DFT results

| formula | symmetry | case | method | remark | result |
|---|---|---|---|---|---|
| wurtzite gallium nitride | P6_3mc | Al(Ga)–Zn(Ga) complex, charge -1, atom: Zn with 4 N at 2.02 to 2.03 Å, part of the defect | r2SCAN | - | Bader charge of Zn (ground state) 1.10 e |
| bare zinc-blende ZnS(110) | - | surface Zn atom (bonded to 3 S, and to O of the adsorbate; 2.0 Å below the adsorbate-free surface's top heavy atom) beside reacted O3 (split into 3 × O (on S and Zn)), adsorbate coverage of 0.82 per nm² | r2SCAN on r2SCAN+rVV10 geometries | other products may be lower | Bader charge of Zn (ground state) 1.06 e; Bader charge of Zn (with the core hole, counting its charge) 1.56 e |
| RuTi | Pm-3m | vacancy-mediated Zn diffusion, substituting for Ru, as a complex with a vacant Ru site | r2SCAN | - | Bader charge of Zn (at the transition state) -0.71 e; magnetic moment of Zn (at the transition state) 0 μB; relaxation volume (at the transition state) 2.9 Å³; shortest Zn-Ti distance (at the transition state) 2.65 Å; shortest Zn-Ru distance (at the transition state) 2.98 Å |
| zinc-blende ZnSe | - | H(i)–H(i) complex, charge 0, atom: Zn with 4 Se at 2.44 to 2.46 Å, 4.6 Å from the defect | r2SCAN | - | Bader charge of Zn (ground state) 0.80 e; change in the Bader charge of Zn (from the perfect crystal) 0.00 e |
| individual Zn atom on a free-standing 1H-WSe2 membrane with a defect cut from its upper face by removing one W and three Se atoms bonded to it | - | adsorption site on approach from below | r2SCAN+rVV10 | - | Bader charge of Zn 0.41 e; Hirshfeld moment of Zn 0.00 μB; net spin moment 0.0 μB; shortest Zn-Se distance 2.47 Å; shortest Zn-W distance 2.69 Å |
| fluorinated wurtzite ZnO(10-10), with 11.9 F per nm² | - | surface Zn atom (bonded to O and 2 F, and to O of the adsorbate; 0.9 Å below the adsorbate-free surface's top heavy atom; one of 2 alike) beside reacted acetylacetone (enol) (split into C5H7O2 (on Zn) and H (on O)), coverage 0.75 per nm² | r2SCAN on r2SCAN+rVV10 geometries | the surface is metastable, as it has a lower form; other products may be lower | Bader charge of Zn (ground state) 1.43 e; Bader charge of Zn (with the core hole, counting its charge) 2.02 e; range of the initial-state Zn 2p3/2 shifts over the like atoms (highest less lowest) 0.10 eV |
| tantalum diboride (TaB2) | P6/mmm | Zn(Ta) | r2SCAN | - | Bader charge of Zn 1.02 e; magnetic moment of Zn 0 μB; relaxation volume -0.4 Å³; shortest Zn-B distance 2.42 Å; shortest Zn-Ta distance 3.08 Å |
| additional zinc atom in the amorphous Ru70Ta30 matrix | - | relaxed from the largest voids, site-averaged | r2SCAN | a learned potential made the glass | Bader charge of Zn (at rest) -0.03 e; Bader volume of Zn (at rest) 12.1 Å³; magnetic moment of Zn (at rest) 0 μB; distance from Zn to its nearest atom (at rest) 2.49 Å |
| molybdenum monocarbide (MoC) | P-6m2 | vacancy-mediated Zn diffusion, substituting for C, as a complex with a vacant C site | r2SCAN | - | Bader charge of Zn (in the lowest state) -0.30 e; magnetic moment of Zn (in the lowest state) 0 μB; relaxation volume (in the lowest state) 9.6 Å³; shortest Zn-Mo distance (in the lowest state) 2.32 Å; shortest Zn-C distance (in the lowest state) 2.81 Å |
| additional zinc atom in the amorphous ZrB2 matrix | - | relaxed from the largest voids, site-averaged | r2SCAN | a learned potential made the glass | Bader charge of Zn (at the easiest hop's saddle) -0.17 e; Bader volume of Zn (at the easiest hop's saddle) 14.4 Å³; magnetic moment of Zn (at the easiest hop's saddle) 0 μB; distance from Zn to its nearest atom (at the easiest hop's saddle) 2.05 Å |